Relaxed structures from a DFT study of Cu(hfac)(cod) adsorbed on Al-terminated θ-CuAl2(001) precovered with 13.7 H per nm²

They can include metastable forms and reference structures, such as a clean host or a free molecule. Learned potentials proposed many of the starting structures, and made any amorphous part.

A slab (Al80C13Cu31F6H38O2), relaxed in rev-vdW-DF2 with the first 60 atoms held:
170
Lattice="13.5152 0 0 0 13.5152 0 0 0 27.5" pbc="T T F"
Al 2.275 0.068 6
Al 5.474 0.428 6
Al 13.447 2.275 6
Al 3.131 2.635 6
Al 7.681 2.771 6
Al 10.88 3.131 6
Al 5.338 4.978 6
Al 8.537 5.338 6
Al 13.087 5.474 6
Al 2.771 5.834 6
Al 10.744 7.681 6
Al 0.428 8.041 6
Al 4.978 8.177 6
Al 8.177 8.537 6
Al 2.635 10.384 6
Al 5.834 10.744 6
Al 10.384 10.88 6
Al 0.068 11.24 6
Al 8.041 13.087 6
Al 11.24 13.447 6
Cu 0 0 7.218
Cu 9.461 1.352 7.218
Cu 5.406 2.703 7.218
Cu 1.352 4.055 7.218
Cu 10.812 5.406 7.218
Cu 6.758 6.758 7.218
Cu 2.703 8.109 7.218
Cu 12.164 9.461 7.218
Cu 8.109 10.812 7.218
Cu 4.055 12.164 7.218
Al 3.987 0.924 8.435
Al 7.186 1.284 8.435
Al 11.736 1.419 8.435
Al 1.419 1.779 8.435
Al 9.393 3.627 8.435
Al 12.591 3.987 8.435
Al 3.627 4.122 8.435
Al 6.826 4.482 8.435
Al 1.284 6.33 8.435
Al 4.482 6.69 8.435
Al 9.033 6.826 8.435
Al 12.232 7.186 8.435
Al 6.69 9.033 8.435
Al 9.889 9.393 8.435
Al 0.924 9.529 8.435
Al 4.122 9.889 8.435
Al 12.096 11.736 8.435
Al 1.779 12.096 8.435
Al 6.33 12.232 8.435
Al 9.529 12.591 8.435
Cu 0 0 9.653
Cu 9.461 1.352 9.653
Cu 5.406 2.703 9.653
Cu 1.352 4.055 9.653
Cu 10.812 5.406 9.653
Cu 6.758 6.758 9.653
Cu 2.703 8.109 9.653
Cu 12.164 9.461 9.653
Cu 8.109 10.812 9.653
Cu 4.055 12.164 9.653
Al 5.011 8.278 10.648
Al 13.29 2.292 10.711
Al 2.546 10.385 10.729
Al 5.544 0.434 10.804
Al 3.157 2.501 10.799
Al 7.734 2.866 10.798
Al 2.859 5.799 10.751
Al 8.183 8.59 10.845
Al 5.91 10.773 10.838
Al 10.422 10.939 10.777
Al 0.068 11.251 10.82
Al 10.815 3.219 10.917
Al 5.481 4.91 10.906
Al 8.567 5.411 10.907
Al 13.052 5.434 10.857
Al 10.729 7.685 10.873
Al 0.406 7.992 10.862
Al 8.119 13.11 10.879
Al 2.22 13.391 10.865
Al 11.215 13.487 10.881
Cu 13.431 0.021 12.102
Cu 9.512 1.428 12.137
Cu 5.454 2.689 12.103
Cu 1.369 4.059 12.124
Cu 6.758 6.816 12.095
Cu 2.677 8.148 12.071
Cu 12.246 9.439 12.104
Cu 8.224 10.898 12.123
Cu 4.131 12.132 12.143
Cu 10.785 5.496 12.185
Al 1.549 1.604 12.791
Al 4.399 6.674 12.849
H 7.701 7.929 12.847
Al 4.349 9.697 12.848
Al 9.911 9.278 12.975
Al 7.304 1.405 13.113
Al 3.64 4.076 13.072
Al 1.216 6.384 13.06
Al 12.023 11.633 13.058
Al 6.398 12.255 13.1
Al 0.982 9.581 13.2
H 4.32 13.387 13.188
Al 11.677 1.274 13.382
H 0.957 3.16 13.42
Al 9.63 3.606 13.394
Al 12.626 4.452 13.404
Al 9.021 6.753 13.435
Al 9.339 12.783 13.409
H 8.081 4.38 13.522
H 6.036 6.509 13.502
H 3.737 11.193 13.455
Al 12.045 7.342 13.559
H 12.219 2.853 13.849
H 1.559 11.111 13.755
Al 4.243 1.536 13.946
H 6.596 0.149 14.011
Al 6.597 3.789 14
H 3.971 5.51 14.008
H 5.524 9.23 13.957
H 10.738 12.032 14.031
H 2.533 1.243 14.093
Al 7.16 9.896 14.085
Al 0.75 12.553 14.176
H 3.529 3.209 14.506
O 0.331 7.248 14.527
H 7.392 2.328 14.585
H 6.288 11.376 14.588
H 12.87 11.656 14.594
H 11.656 0.666 14.885
H 9.972 3.337 14.935
H 8.657 6.329 14.938
H 8.675 12.917 14.873
C 0.76 8.583 15.025
O 11.293 8.021 15.064
H 5.964 4.501 15.272
H 4.843 1.237 15.396
F 2.891 7.501 15.37
H 7.596 9.194 15.44
H 1.795 3.58 15.555
Cu 13.364 5.358 15.552
H 1.344 13.088 15.553
H 13.429 2.154 15.857
C 2.028 8.439 15.859
C 11.921 8.898 15.868
C 13.236 9.197 15.879
F 2.702 9.618 15.919
F 10.074 10.37 16.083
H 10.969 4.389 16.221
C 1.142 3.799 16.407
H 0.061 9.957 16.583
C 0.168 2.711 16.773
H 2.271 5.535 16.794
C 10.963 9.611 16.794
C 11.812 4.479 16.913
H 11.469 6.545 17.008
C 1.44 4.914 17.144
F 1.806 8.07 17.158
H 11.616 2.394 17.293
H 0.671 1.976 17.43
C 12.369 3.182 17.449
C 12.107 5.735 17.371
F 10.227 8.735 17.523
F 11.585 10.443 17.66
H 13.355 7.158 18.326
H 12.513 3.269 18.535
C 0.864 5.247 18.499
C 13.086 6.1 18.454
H 0.684 4.316 19.055
H 1.619 5.807 19.071
H 12.581 6.037 19.437

A slab (Al80C13Cu31F6H38O2), relaxed in rev-vdW-DF2 with the first 60 atoms held:
170
Lattice="13.5152 0 0 0 13.5152 0 0 0 27.5" pbc="T T F"
Al 2.275 0.068 6
Al 5.474 0.428 6
Al 13.447 2.275 6
Al 3.131 2.635 6
Al 7.681 2.771 6
Al 10.88 3.131 6
Al 5.338 4.978 6
Al 8.537 5.338 6
Al 13.087 5.474 6
Al 2.771 5.834 6
Al 10.744 7.681 6
Al 0.428 8.041 6
Al 4.978 8.177 6
Al 8.177 8.537 6
Al 2.635 10.384 6
Al 5.834 10.744 6
Al 10.384 10.88 6
Al 0.068 11.24 6
Al 8.041 13.087 6
Al 11.24 13.447 6
Cu 0 0 7.218
Cu 9.461 1.352 7.218
Cu 5.406 2.703 7.218
Cu 1.352 4.055 7.218
Cu 10.812 5.406 7.218
Cu 6.758 6.758 7.218
Cu 2.703 8.109 7.218
Cu 12.164 9.461 7.218
Cu 8.109 10.812 7.218
Cu 4.055 12.164 7.218
Al 3.987 0.924 8.435
Al 7.186 1.284 8.435
Al 11.736 1.419 8.435
Al 1.419 1.779 8.435
Al 9.393 3.627 8.435
Al 12.591 3.987 8.435
Al 3.627 4.122 8.435
Al 6.826 4.482 8.435
Al 1.284 6.33 8.435
Al 4.482 6.69 8.435
Al 9.033 6.826 8.435
Al 12.232 7.186 8.435
Al 6.69 9.033 8.435
Al 9.889 9.393 8.435
Al 0.924 9.529 8.435
Al 4.122 9.889 8.435
Al 12.096 11.736 8.435
Al 1.779 12.096 8.435
Al 6.33 12.232 8.435
Al 9.529 12.591 8.435
Cu 0 0 9.653
Cu 9.461 1.352 9.653
Cu 5.406 2.703 9.653
Cu 1.352 4.055 9.653
Cu 10.812 5.406 9.653
Cu 6.758 6.758 9.653
Cu 2.703 8.109 9.653
Cu 12.164 9.461 9.653
Cu 8.109 10.812 9.653
Cu 4.055 12.164 9.653
Al 8.284 8.462 10.657
Al 10.399 11.065 10.717
Al 0.161 11.21 10.672
Al 2.337 0.217 10.764
Al 5.465 0.425 10.834
Al 13.427 2.284 10.828
Al 7.656 2.729 10.797
Al 10.946 3.106 10.768
Al 8.481 5.29 10.795
Al 2.808 5.802 10.812
Al 2.646 10.34 10.797
Al 5.818 10.746 10.8
Al 8.006 13.088 10.794
Al 11.296 0.131 10.883
Al 5.349 4.955 10.871
Al 13.067 5.492 10.881
Al 10.836 7.64 10.883
Al 0.415 8.072 10.909
Al 4.957 8.135 10.87
Al 3.156 2.786 10.981
Cu 9.357 1.339 12.136
Cu 5.362 2.659 12.084
Cu 1.252 4.06 12.118
Cu 10.819 5.419 12.141
Cu 6.709 6.701 12.122
Cu 2.696 8.078 12.109
Cu 12.111 9.446 12.13
Cu 8.041 10.895 12.071
Cu 0.027 13.51 12.107
Cu 4.083 12.152 12.157
Al 9.293 3.691 12.822
Al 6.698 9.03 12.839
Al 9.734 9.34 12.767
Al 11.962 11.825 12.836
Al 1.726 11.917 12.787
Al 1.243 6.373 13.045
Al 1.446 1.814 13.075
Al 4.099 9.912 13.108
H 6.883 0.151 13.228
Al 8.981 6.704 13.167
Al 4.178 0.794 13.29
Al 4.485 6.791 13.319
Al 7.169 1.792 13.426
H 5.977 3.304 13.401
Al 12.547 4.121 13.379
Al 11.925 7.262 13.448
H 12.584 10.244 13.449
Al 6.257 12.081 13.37
H 9.748 0.607 13.516
Al 9.152 12.438 13.541
H 4.154 5.112 13.616
H 11.845 2.529 13.658
H 2.677 1.177 14.038
H 8.075 3.94 13.961
H 13.463 6.767 14.01
H 9.294 8.224 13.966
H 5.553 9.512 14.028
H 1.222 10.871 14.021
H 10.78 12.029 14.044
Al 12.589 1.077 14.083
Al 2.702 4.382 14.052
Al 6.944 5.258 14.083
Al 1.716 9.189 14.055
H 0.529 1.878 14.593
H 2.029 5.892 14.568
H 3.25 9.865 14.61
H 8.439 6.094 14.676
H 4.901 0.934 14.821
H 4.555 7.377 14.822
H 12.854 4.535 14.904
H 11.351 7.521 14.925
O 6.68 12.216 15.137
O 7.406 1.839 15.168
H 2.92 3.471 15.339
H 11.97 0.443 15.409
H 6.13 4.997 15.423
H 1.002 8.67 15.38
C 8.106 12.317 15.391
F 7.994 9.925 15.62
H 2.557 12.676 15.611
C 8.313 1.293 15.982
F 9.787 3.156 15.951
Cu 5.094 13.273 15.954
H 4.04 10.895 16.095
C 8.61 13.501 16.141
C 8.467 11.069 16.188
F 9.814 10.919 16.321
C 3.079 12.712 16.576
C 9.049 2.346 16.783
H 3.195 2.203 16.915
C 3.945 11.681 16.852
H 9.406 13.285 16.855
H 5.543 2.068 17.132
H 1.579 0.554 17.263
F 8.189 3.165 17.439
F 7.955 11.088 17.457
C 2.584 0.223 17.571
C 4.967 1.251 17.579
C 3.481 1.485 17.697
F 9.906 1.839 17.694
H 6.754 0.221 18.03
H 5.494 10.754 17.957
C 5.664 0.203 18.114
C 4.616 11.384 18.167
H 2.46 13.256 18.551
H 3.26 1.985 18.659
H 3.942 10.767 18.791
C 5.068 12.627 18.971
H 4.228 13.031 19.552
H 5.823 12.302 19.702

A slab (Al80C13Cu31F6H38O2), relaxed in rev-vdW-DF2 with the first 60 atoms held:
170
Lattice="13.5152 0 0 0 13.5152 0 0 0 30" pbc="T T F"
Al 2.275 0.068 6
Al 5.474 0.428 6
Al 13.447 2.275 6
Al 3.131 2.635 6
Al 7.681 2.771 6
Al 10.88 3.131 6
Al 5.338 4.978 6
Al 8.537 5.338 6
Al 13.087 5.474 6
Al 2.771 5.834 6
Al 10.744 7.681 6
Al 0.428 8.041 6
Al 4.978 8.177 6
Al 8.177 8.537 6
Al 2.635 10.384 6
Al 5.834 10.744 6
Al 10.384 10.88 6
Al 0.068 11.24 6
Al 8.041 13.087 6
Al 11.24 13.447 6
Cu 0 0 7.218
Cu 9.461 1.352 7.218
Cu 5.406 2.703 7.218
Cu 1.352 4.055 7.218
Cu 10.812 5.406 7.218
Cu 6.758 6.758 7.218
Cu 2.703 8.109 7.218
Cu 12.164 9.461 7.218
Cu 8.109 10.812 7.218
Cu 4.055 12.164 7.218
Al 3.987 0.924 8.435
Al 7.186 1.284 8.435
Al 11.736 1.419 8.435
Al 1.419 1.779 8.435
Al 9.393 3.627 8.435
Al 12.591 3.987 8.435
Al 3.627 4.122 8.435
Al 6.826 4.482 8.435
Al 1.284 6.33 8.435
Al 4.482 6.69 8.435
Al 9.033 6.826 8.435
Al 12.232 7.186 8.435
Al 6.69 9.033 8.435
Al 9.889 9.393 8.435
Al 0.924 9.529 8.435
Al 4.122 9.889 8.435
Al 12.096 11.736 8.435
Al 1.779 12.096 8.435
Al 6.33 12.232 8.435
Al 9.529 12.591 8.435
Cu 0 0 9.653
Cu 9.461 1.352 9.653
Cu 5.406 2.703 9.653
Cu 1.352 4.055 9.653
Cu 10.812 5.406 9.653
Cu 6.758 6.758 9.653
Cu 2.703 8.109 9.653
Cu 12.164 9.461 9.653
Cu 8.109 10.812 9.653
Cu 4.055 12.164 9.653
Al 2.308 0.157 10.722
Al 7.659 2.861 10.668
Al 13.14 5.552 10.709
Al 4.983 8.264 10.711
Al 8.31 8.46 10.71
Al 10.99 3.063 10.758
Al 10.407 10.938 10.779
Al 8.037 13.062 10.792
Al 11.237 13.431 10.832
Al 5.4 0.419 10.881
Al 0.034 2.239 10.897
Al 3.124 2.673 10.897
Al 5.304 4.938 10.864
Al 8.52 5.377 10.855
Al 2.729 5.823 10.865
Al 10.925 7.602 10.945
Al 0.418 8.055 10.852
Al 2.654 10.39 10.884
Al 5.83 10.79 10.894
Al 0.058 11.258 10.877
Cu 13.484 0.023 12.136
Cu 9.465 1.268 12.074
Cu 5.335 2.686 12.15
Cu 10.699 5.348 12.108
Cu 6.746 6.643 12.128
Cu 2.663 8.11 12.122
Cu 12.178 9.517 12.128
Cu 8.076 10.733 12.105
Cu 1.341 4.069 12.155
Cu 4.116 12.138 12.175
Al 7.162 1.202 12.815
Al 9.137 3.545 12.78
Al 6.575 8.924 12.849
Al 9.852 9.21 12.832
Al 12.582 4.003 12.92
Al 4.423 6.626 12.871
Al 1.816 12.188 12.933
Al 11.7 1.331 13.173
Al 0.963 9.5 13.152
H 8.2 11.887 13.219
Al 3.491 3.84 13.435
Al 1.407 6.273 13.388
Al 8.85 6.556 13.434
Al 12.257 11.712 13.407
Al 4.246 0.809 13.481
Al 1.144 1.883 13.484
Al 6.474 4.482 13.489
H 11.502 5.323 13.488
Al 3.876 9.919 13.461
Al 6.288 11.959 13.501
H 13.242 6.682 13.643
H 2.58 1.049 13.733
H 10.561 11.963 13.656
H 6.787 0.071 13.989
H 11.99 2.833 14.016
H 8.072 3.852 14.017
H 4.015 5.439 13.991
H 9.352 8.163 14.028
H 5.416 9.228 14.015
H 1.34 10.963 14.021
Al 9.649 13.328 14.034
Al 12.453 8.105 14.114
H 11.184 0.596 14.626
H 0.456 8.788 14.659
H 3.223 3.207 14.89
H 8.841 5.978 14.929
H 1.889 6.142 14.906
H 12.695 11.462 14.932
H 4.715 0.62 14.999
H 0.555 1.99 14.974
H 6.017 4.632 15.016
H 3.338 10.058 14.965
H 6.157 11.361 14.974
H 11.511 7.887 15.371
H 8.869 13.241 15.415
H 12.027 5.028 15.759
H 0.104 4.262 15.913
C 12.795 4.711 16.489
H 11.954 2.731 16.777
H 1.543 3.283 16.86
H 2.798 5.351 16.929
C 13.274 5.931 17.223
H 12.542 6.736 17.34
C 12.136 3.638 17.389
H 11.141 3.998 17.698
C 2.144 5.164 17.802
C 0.978 6.114 17.765
C 1.819 3.654 17.858
H 2.751 3.13 18.116
H 1.163 7.083 18.243
C 12.885 3.232 18.637
H 2.746 5.424 18.688
C 0.752 3.246 18.863
H 12.288 2.609 19.316
F 10.066 7.963 19.496
H 1.108 2.634 19.699
Cu 13.357 4.79 19.785
O 11.741 5.829 20.146
C 11.787 6.931 20.765
C 10.435 7.676 20.771
O 1.028 5.861 20.905
F 9.467 6.906 21.314
F 2.787 7.969 21.281
C 0.646 6.95 21.424
C 12.887 7.533 21.395
F 10.469 8.842 21.455
H 12.741 8.488 21.889
C 1.783 7.7 22.152
F 1.388 8.876 22.692
F 2.292 6.94 23.146

A slab (Al80Cu30H25), relaxed in rev-vdW-DF2 with the first 60 atoms held:
135
Lattice="13.5152 0 0 0 13.5152 0 0 0 27.5" pbc="T T F"
Al 2.275 0.068 6
Al 5.474 0.428 6
Al 13.447 2.275 6
Al 3.131 2.635 6
Al 7.681 2.771 6
Al 10.88 3.131 6
Al 5.338 4.978 6
Al 8.537 5.338 6
Al 13.087 5.474 6
Al 2.771 5.834 6
Al 10.744 7.681 6
Al 0.428 8.041 6
Al 4.978 8.177 6
Al 8.177 8.537 6
Al 2.635 10.384 6
Al 5.834 10.744 6
Al 10.384 10.88 6
Al 0.068 11.24 6
Al 8.041 13.087 6
Al 11.24 13.447 6
Cu 0 0 7.218
Cu 9.461 1.352 7.218
Cu 5.406 2.703 7.218
Cu 1.352 4.055 7.218
Cu 10.812 5.406 7.218
Cu 6.758 6.758 7.218
Cu 2.703 8.109 7.218
Cu 12.164 9.461 7.218
Cu 8.109 10.812 7.218
Cu 4.055 12.164 7.218
Al 3.987 0.924 8.435
Al 7.186 1.284 8.435
Al 11.736 1.419 8.435
Al 1.419 1.779 8.435
Al 9.393 3.627 8.435
Al 12.591 3.987 8.435
Al 3.627 4.122 8.435
Al 6.826 4.482 8.435
Al 1.284 6.33 8.435
Al 4.482 6.69 8.435
Al 9.033 6.826 8.435
Al 12.232 7.186 8.435
Al 6.69 9.033 8.435
Al 9.889 9.393 8.435
Al 0.924 9.529 8.435
Al 4.122 9.889 8.435
Al 12.096 11.736 8.435
Al 1.779 12.096 8.435
Al 6.33 12.232 8.435
Al 9.529 12.591 8.435
Cu 0 0 9.653
Cu 9.461 1.352 9.653
Cu 5.406 2.703 9.653
Cu 1.352 4.055 9.653
Cu 10.812 5.406 9.653
Cu 6.758 6.758 9.653
Cu 2.703 8.109 9.653
Cu 12.164 9.461 9.653
Cu 8.109 10.812 9.653
Cu 4.055 12.164 9.653
Al 7.684 2.866 10.67
Al 8.279 8.463 10.674
Al 5.787 10.644 10.71
Al 10.443 11.005 10.71
Al 0.181 11.206 10.653
Al 7.941 13.121 10.728
Al 2.331 0.222 10.77
Al 13.437 2.295 10.83
Al 10.95 3.119 10.791
Al 8.506 5.372 10.833
Al 2.837 5.796 10.831
Al 2.653 10.34 10.801
Al 11.332 0.098 10.869
Al 5.365 0.46 10.876
Al 13.061 5.484 10.881
Al 10.832 7.623 10.887
Al 0.422 8.056 10.88
Al 4.937 8.093 10.889
Al 3.158 2.784 10.952
Al 5.358 4.94 10.955
Cu 0.065 0.016 12.1
Cu 9.471 1.344 12.101
Cu 5.371 2.636 12.116
Cu 1.277 4.082 12.119
Cu 6.716 6.756 12.129
Cu 2.698 8.127 12.129
Cu 12.112 9.407 12.13
Cu 8.093 10.851 12.068
Cu 4.037 12.209 12.124
Cu 10.786 5.388 12.157
Al 9.176 3.649 12.812
H 5.712 4.048 12.793
Al 9.744 9.282 12.799
Al 1.735 11.918 12.801
Al 7.177 1.294 12.881
Al 6.692 9.063 12.856
Al 12.187 11.748 12.891
Al 6.33 12.211 12.935
Al 9.606 12.517 12.891
Al 1.243 6.405 13.039
Al 1.446 1.849 13.092
Al 4.126 10.009 13.132
Al 8.947 6.635 13.254
Al 12.563 4.126 13.365
Al 4.486 6.871 13.367
H 10.062 0.686 13.452
Al 4.24 0.834 13.472
Al 11.907 7.21 13.455
H 12.65 10.119 13.482
H 4.109 5.206 13.628
H 11.845 2.561 13.656
H 2.658 1.209 14.032
H 7.989 3.772 14.01
Al 6.84 5.101 13.956
H 13.471 6.82 14.009
H 9.246 8.189 14.008
H 5.561 9.545 14.04
H 1.249 10.857 14.035
H 10.863 12.01 13.988
H 6.929 13.487 13.989
Al 12.568 1.094 14.051
Al 2.691 4.421 14.09
Al 1.82 9.197 14.144
H 0.5 1.901 14.578
H 2 5.927 14.577
H 8.374 5.957 14.684
H 3.32 9.957 14.666
H 12.853 4.572 14.885
H 4.533 7.458 14.865
H 11.335 7.511 14.925
H 4.789 0.599 14.965
H 6.052 4.914 15.323
H 11.94 0.443 15.362
H 2.925 3.492 15.359
H 1.086 8.66 15.447
